First-principles data

Compound  Space group  System  Method  Remark  Result
BaF4Sr  #141  conduction electrons  HSE06 + spin-orbit coupling  -  900 K Seebeck coefficient when doped to 1e+18 carriers per cubic centimeter -550 μV K⁻¹; 900 K Seebeck coefficient when doped to 1e+19 carriers per cubic centimeter -354 μV K⁻¹; 900 K Seebeck coefficient when doped to 1e+20 carriers per cubic centimeter -170 μV K⁻¹
C3Sc4  #220  p-type transport  HSE06 + spin-orbit coupling  -  900 K Seebeck coefficient when doped to 1e+18 carriers per cubic centimeter 540 μV K⁻¹; 900 K Seebeck coefficient when doped to 1e+19 carriers per cubic centimeter 359 μV K⁻¹; 900 K Seebeck coefficient when doped to 1e+20 carriers per cubic centimeter 175 μV K⁻¹
CsMo3Se3  #176  p-type transport  HSE06 + spin-orbit coupling  -  900 K Seebeck coefficient when doped to 1e+18 carriers per cubic centimeter -4 μV K⁻¹; 900 K Seebeck coefficient when doped to 1e+19 carriers per cubic centimeter -4 μV K⁻¹; 900 K Seebeck coefficient when doped to 1e+20 carriers per cubic centimeter -6 μV K⁻¹
Ca2MoO6Zn  #14  p-type transport  HSE06 + spin-orbit coupling  -  900 K Seebeck coefficient when doped to 1e+18 carriers per cubic centimeter 875 μV K⁻¹; 900 K Seebeck coefficient when doped to 1e+19 carriers per cubic centimeter 677 μV K⁻¹; 900 K Seebeck coefficient when doped to 1e+20 carriers per cubic centimeter 479 μV K⁻¹; 900 K Seebeck coefficient when doped to 1e+21 carriers per cubic centimeter 280 μV K⁻¹
β-magnesium diphosphate  -  conduction electrons  HSE06 + spin-orbit coupling  -  900 K Seebeck coefficient when doped to 1e+18 carriers per cubic centimeter -539 μV K⁻¹; 900 K Seebeck coefficient when doped to 1e+19 carriers per cubic centimeter -342 μV K⁻¹; 900 K Seebeck coefficient when doped to 1e+20 carriers per cubic centimeter -159 μV K⁻¹
K4Be3O5  C2/c  electrons  HSE06 + spin-orbit coupling  -  900 K Seebeck coefficient when doped to 1e+18 carriers per cubic centimeter -550 μV K⁻¹; 900 K Seebeck coefficient when doped to 1e+19 carriers per cubic centimeter -353 μV K⁻¹; 900 K Seebeck coefficient when doped to 1e+20 carriers per cubic centimeter -170 μV K⁻¹
Bi2GeO5  #36  p-type transport  r2SCAN + spin-orbit coupling  -  900 K Seebeck coefficient when doped to 1e+18 carriers per cubic centimeter 795 μV K⁻¹; 900 K Seebeck coefficient when doped to 1e+19 carriers per cubic centimeter 597 μV K⁻¹; 900 K Seebeck coefficient when doped to 1e+20 carriers per cubic centimeter 400 μV K⁻¹; 900 K Seebeck coefficient when doped to 1e+21 carriers per cubic centimeter 210 μV K⁻¹
Be2CdSe3  #43  conduction electrons  HSE06 + spin-orbit coupling  -  900 K Seebeck coefficient when doped to 1e+18 carriers per cubic centimeter -538 μV K⁻¹; 900 K Seebeck coefficient when doped to 1e+19 carriers per cubic centimeter -346 μV K⁻¹; 900 K Seebeck coefficient when doped to 1e+20 carriers per cubic centimeter -182 μV K⁻¹; 900 K Seebeck coefficient when doped to 1e+21 carriers per cubic centimeter -75 μV K⁻¹
Al2Cs2O9P2  #2  p-type transport  HSE06 + spin-orbit coupling  The holes are so heavy that they may hop rather than move in bands, which the calculation assumes  900 K Seebeck coefficient when doped to 1e+18 carriers per cubic centimeter 845 μV K⁻¹; 900 K Seebeck coefficient when doped to 1e+19 carriers per cubic centimeter 647 μV K⁻¹; 900 K Seebeck coefficient when doped to 1e+20 carriers per cubic centimeter 449 μV K⁻¹; 900 K Seebeck coefficient when doped to 1e+21 carriers per cubic centimeter 250 μV K⁻¹
Na2O2Pt  #71  conduction electrons  HSE06 + spin-orbit coupling  -  900 K Seebeck coefficient when doped to 1e+18 carriers per cubic centimeter -733 μV K⁻¹; 900 K Seebeck coefficient when doped to 1e+19 carriers per cubic centimeter -535 μV K⁻¹; 900 K Seebeck coefficient when doped to 1e+20 carriers per cubic centimeter -337 μV K⁻¹; 900 K Seebeck coefficient when doped to 1e+21 carriers per cubic centimeter -147 μV K⁻¹
orpiment (As2S3)  P21/c  holes  r2SCAN + spin-orbit coupling  -  900 K Seebeck coefficient when doped to 1e+18 carriers per cubic centimeter 717 μV K⁻¹; 900 K Seebeck coefficient when doped to 1e+19 carriers per cubic centimeter 519 μV K⁻¹; 900 K Seebeck coefficient when doped to 1e+20 carriers per cubic centimeter 322 μV K⁻¹; 900 K Seebeck coefficient when doped to 1e+21 carriers per cubic centimeter 143 μV K⁻¹
LiCaSb  Pnma  holes  r2SCAN + spin-orbit coupling  The undoped crystal's own electrons and holes change the coefficient by 10 μV/K or more up to 10¹⁸ per cm³ at 900 K, and the second set's often at heavier doping and lower temperature too. Those values hang on the gap, and on giving electrons and holes the same relaxation time. r2SCAN usually makes a gap too narrow. HSE06 gives these bands a gap of 1.06 eV  900 K Seebeck coefficient when doped to 1e+18 carriers per cubic centimeter 448 μV K⁻¹; 900 K Seebeck coefficient when doped to 1e+19 carriers per cubic centimeter 334 μV K⁻¹; 900 K Seebeck coefficient when doped to 1e+20 carriers per cubic centimeter 168 μV K⁻¹